{"formula": "PVO4", "sg": "I-4", "xc": "PBE", "remark": "doubtful", "lowest zone-centre optic mode frequency (negative when imaginary) [1/cm]": 118.4}
{"formula": "MnNbC2", "sg": "P63/mmc", "xc": "PBEsol", "lowest zone-centre optic mode frequency (negative when imaginary) [1/cm]": 134.3}
{"formula": "MgHf2N3I", "sg": "P4/mmm", "xc": "PET-OMat-S (machine-learned potential)", "lowest zone-centre optic mode frequency (negative when imaginary) [1/cm]": 39.32}
{"formula": "MnFeTe2", "sg": "P-3m1", "xc": "PBEsol", "lowest zone-centre optic mode frequency (negative when imaginary) [1/cm]": 137.7}
{"formula": "TiVSi4", "sg": "F222", "xc": "PET-MAD-S 1.6 (machine-learned potential)", "lowest zone-centre optic mode frequency (negative when imaginary) [1/cm]": 196.7}
{"formula": "HgZn4S5", "sg": "R3m", "xc": "Stillinger-Weber (force field)", "lowest zone-centre optic mode frequency (negative when imaginary) [1/cm]": 38.15}
{"formula": "ScTaMnCo", "sg": "P4mm", "xc": "SevenNet-0 (machine-learned potential)", "lowest zone-centre optic mode frequency (negative when imaginary) [1/cm]": 105.2}
{"formula": "Au2InSnBi2", "sg": "R3m", "xc": "SevenNet-0 (machine-learned potential)", "lowest zone-centre optic mode frequency (negative when imaginary) [1/cm]": 24.98}
{"formula": "HfZrNiP", "sg": "P21/m", "xc": "PET-OMat-S (machine-learned potential)", "lowest zone-centre optic mode frequency (negative when imaginary) [1/cm]": 102.8}
{"formula": "PtZnSn2", "sg": "P-3m1", "xc": "PET-OMAD-S (machine-learned potential)", "lowest zone-centre optic mode frequency (negative when imaginary) [1/cm]": 74.36}
{"formula": "Hf2TiC3", "sg": "Cmmm", "xc": "PBEsol", "lowest zone-centre optic mode frequency (negative when imaginary) [1/cm]": 139.9}
{"formula": "ZrTiN", "sg": "Pmn21", "xc": "PET-OMat-S (machine-learned potential)", "lowest zone-centre optic mode frequency (negative when imaginary) [1/cm]": 91.32}